Simulation summary

formula & system & functional & remark & result \\
\hline
decomposition CH₃CH* → CH₃* + CH* on CuAl(001) in its η2 phase (Al/Cu-terminated, axes b < c < a) & - & RPBE//rev-vdW-DF2 & - & transition-state energy relative to the adsorbed reactant 2.16 eV \\
Ru(CH₃)Cl₃* → RuCl₃* + CH₃* on Al/Ru-terminated RuAl(110) & - & r2SCAN+rVV10//rev-vdW-DF2 & the same calculation in rev-vdW-DF2 missed its lab check; the slab's lower magnetic state isn't used & transition-state energy relative to the adsorbed reactant 0.73 eV \\
reaction Cu(P(CH3)3)(acac)* → Cu(CH3C(O)CHC(CH2)O)(P(CH3)3)* + H* on Al-terminated θ-CuAl2(001) precovered with 1.6 acac per nm² & 1.83 nm² cell, acac: acetylacetonate & RPBE//rev-vdW-DF2 & the surface itself rearranges; an adsorbed state may be short-lived; it may split as it lands & transition-state energy relative to the adsorbed reactant 1.71 eV \\
the reaction Ir(EtCp)(chd)* → Ir(cyclo[CH2CHCHCHCHCH])(EtCp)* + H* on Ir(100) & chd: 1,3-cyclohexadiene & RPBE//rev-vdW-DF2 & an adsorbed state has a lower form, perhaps behind a barrier & transition-state energy relative to the adsorbed reactant 0.73 eV \\
Cl loss from SiHCl₃* to give SiHCl₂* and Cl* on the Si-terminated (112) facet of tetragonal-phase MoSi₂ already carrying 5.6 I adatoms per nm² & in-plane cell area 1.24 nm² & RPBE//rev-vdW-DF2 & the surface itself rearranges; the barrier may be too high, as the path starts above the reactants' lowest state; the layer rearranges into a higher form than its reference, and a lower one may exist; the search may have missed a lower arrangement of the layer; the reactant is unbound in this method, so this means little & transition-state energy relative to the adsorbed reactant 2.84 eV \\
CH₃CH(CH₂)NCHCHNCH(CH₃)CH₃(a) → CH₃CH(CH₃)NCHCHNC(CH₂)CH₃(a) + H(a) on the Al-terminated (100) face of NiAl & - & optB88-vdW//rev-vdW-DF2 & the same calculation in rev-vdW-DF2 missed its lab check & transition-state energy relative to the adsorbed reactant 0.77 eV \\
CH₄* → CH₃* + H* on a NiSi(111) slab (Ni/Si-terminated) with a preadsorbed CH₃ coverage of 5.2 nm⁻² & in-plane cell area 1.16 nm² & rev-vdW-DF2 & this method missed its lab check on clean surfaces' barriers & transition-state energy relative to the adsorbed reactant 1.66 eV; Ea of the reverse step, with the products adsorbed apart as the reference 0.72 eV; transition-state energy referenced to the vapor-phase reactant 1.49 eV; coverage-induced shift of the transition-state energy from its clean-surface value, both relative to the gas phase 0.45 eV \\
the reaction SiF2CH3* → SiFCH3* + F* on Si-terminated HfSi(210) (axes b < c < a) & - & r2SCAN+rVV10//rev-vdW-DF2 & the same calculation in rev-vdW-DF2 missed its lab check & transition-state energy relative to the adsorbed reactant 0.30 eV \\
Si₃H₈* → SiH₃SiHSiH₃* + H* on the Sc/Si-terminated ScSi(010) surface (lattice constants c < a < b) & - & rev-vdW-DF2 & this method missed its lab check; it probably has a faster way to split & transition-state energy relative to the adsorbed reactant 0.49 eV; transition-state energy referenced to the vapor-phase reactant -1.78 eV \\
CHOH* dissociation to COH* + H* on the HfN(100) surface exposing both Hf and N & - & r2SCAN+rVV10//rev-vdW-DF2 & the same calculation in rev-vdW-DF2 missed its lab check & transition-state energy relative to the adsorbed reactant 1.23 eV \\
reaction Al(N(CH3)2)(dmap)* → Al(N(CH3)2)* + dmap* on Al-terminated Ni2Al3(10-11) & dmap: 1-dimethylamino-2-propoxide & r2SCAN+rVV10//rev-vdW-DF2 & the same calculation in rev-vdW-DF2 missed its lab check & transition-state energy relative to the adsorbed reactant 1.99 eV \\
reaction MoO2(acac)2* → MoO2(CH3C(O)CC(CH3)O)(acac)* + H* on Mo(110) precovered with 14.3 Zn per nm² & 1.75 nm² cell, acac: acetylacetonate & r2SCAN+rVV10//rev-vdW-DF2 & the same calculation in rev-vdW-DF2 missed its lab check on clean surfaces' barriers & transition-state energy relative to the adsorbed reactant 2.15 eV; transition-state energy referenced to the vapor-phase reactant -0.22 eV \\
reaction Co(iPr-amd)2* → Co(iPr-amd)* + iPr-amd* on Co/Si-terminated CoSi2(110) & iPr-amd: N,N'-diisopropylacetamidinate & RPBE//rev-vdW-DF2 & the surface itself rearranges; may be bound too weakly, as this method favours another spin; DFT didn't follow the whole path; further bonds break past the saddle; the reactant is unbound in this method, so this means little & transition-state energy relative to the adsorbed reactant 0.47 eV \\
reaction SiH3N(CH3)2* → N(CH3)2* + SiH3* on Si-terminated PtSi(011) (axes b < a < c) precovered with 3.8 N(CH3)2 per nm² & in-plane cell area 1.58 nm² & RPBE//rev-vdW-DF2 & the reactant is unbound in this method, so this means little & transition-state energy relative to the adsorbed reactant 0.32 eV \\
Rh(cyclo[C(CHCH₃)CHCHCHCH])(chd)* → Rh(chd)* + cyclo[C(CHCH₃)CHCHCHCH]* on Rh(100) & chd: 1,3-cyclohexadiene & RPBE//rev-vdW-DF2 & a bond is so stretched that an adsorbate may be little more than its pieces; an adsorbate's ring lies on the surface, and has nearly left its metal; the barrier may be far too high, as the path may not begin at the reactant's lowest pose; the path may not begin at the reactant's pose; DFT didn't follow the whole path & transition-state energy relative to the adsorbed reactant 0.41 eV \\
CH₃CH(CH₃)O* dissociation to CH₃CHCH₃* + O* on the TiN(100) surface exposing both N and Ti & - & RPBE//rev-vdW-DF2 & - & transition-state energy relative to the adsorbed reactant 1.56 eV \\
reaction Ru(cymene)(tmm)* → Ru(tmm)* + cymene* on Ru(0001) precovered with 1.9 tmm per nm² & 1.59 nm² cell, cymene: p-cymene, tmm: trimethylenemethane & r2SCAN+rVV10//rev-vdW-DF2 & the same calculation in rev-vdW-DF2 missed its lab check on clean surfaces' barriers; DFT didn't follow the whole path & transition-state energy relative to the adsorbed reactant 1.38 eV; transition-state energy referenced to the vapor-phase reactant 0.19 eV \\
reaction Zr(CH3O)(MeCp)* → Zr(CH3O)* + (MeCp)* on Al-terminated D023-ZrAl3(110) & - & r2SCAN+rVV10//rev-vdW-DF2 & the same calculation in rev-vdW-DF2 missed its lab check; DFT didn't follow the whole path; the saddle is mainly another motion than the bond's breaking & transition-state energy relative to the adsorbed reactant 2.12 eV \\
reaction Si2H6* → 2 SiH3* on Si-terminated MnP-type RhSi(011) (axes b < a < c) precovered with 12.6 Si per nm² & in-plane cell area 1.58 nm² & r2SCAN+rVV10//rev-vdW-DF2 & the same calculation in rev-vdW-DF2 missed its lab check on clean surfaces' barriers; the search may have missed a lower arrangement of the layer & transition-state energy relative to the adsorbed reactant 0.76 eV; Ea of the reverse step, with the products adsorbed apart as the reference 1.94 eV; transition-state energy referenced to the vapor-phase reactant 0.34 eV \\
bond scission in SiI₂* yielding SiI* + I* on Si-terminated NbSi₂(101̄2) after adsorption of an additional 15.6 Si atoms nm⁻² & in-plane cell area 1.53 nm² & optB88-vdW//rev-vdW-DF2 & the same calculation in rev-vdW-DF2 missed its lab check on clean surfaces' barriers; the surface itself rearranges; the layer rearranges into a lower form than its reference; an adsorbed state may be short-lived; the layer has a lower arrangement that the search missed; the layer is metastable & transition-state energy relative to the adsorbed reactant 0.09 eV; Ea of the reverse step, with the products adsorbed apart as the reference 0.56 eV \\
SiH₂I₂* → SiHI₂* + H* step on Ni-terminated δ-Ni₂Si (100) (indexed with b < a < c) bearing a precoverage of 22.9 Ni per square nanometre & in-plane cell area 1.05 nm² & optB88-vdW//rev-vdW-DF2 & the same calculation in rev-vdW-DF2 missed its lab check on clean surfaces' barriers; it may split as it lands; the saddle is mainly another motion than the bond's breaking; further bonds break past the saddle & transition-state energy relative to the adsorbed reactant 0.07 eV \\
the reaction CHC* → CH* + C* on Si/Ti-terminated C54-TiSi2(131) (axes a < b < c) & - & RPBE//rev-vdW-DF2 & - & transition-state energy relative to the adsorbed reactant 1.37 eV \\
reaction TaH(NH2)Cp2* → Ta(NH2)Cp2* + H* on N-terminated ε-TaN(10-11) & - & r2SCAN+rVV10//rev-vdW-DF2 & the same calculation in rev-vdW-DF2 missed its lab check; an adsorbate's ring lies on the surface, and has nearly left its metal & transition-state energy relative to the adsorbed reactant 0.89 eV \\
adsorbed HCl splitting into Cl* and H* on the Al/Rh-terminated RhAl (110) facet precovered with 8.9 O per nm² & in-plane cell area 1.01 nm² & optB88-vdW//rev-vdW-DF2 & the same calculation in rev-vdW-DF2 missed its lab check on clean surfaces' barriers; the surface itself rearranges; an adsorbed state may be short-lived; only a state on top of the layer, and a chemisorbed one may have been missed; the saddle has no imaginary mode on a rigid slab; may include a further rebuilding of the surface & transition-state energy relative to the adsorbed reactant 0.03 eV \\
the reaction CCHCH2CHCCHCO* → CHCCHCH2CHC* + CO* on Pt(111) & - & RPBE//rev-vdW-DF2 & - & transition-state energy relative to the adsorbed reactant 1.09 eV \\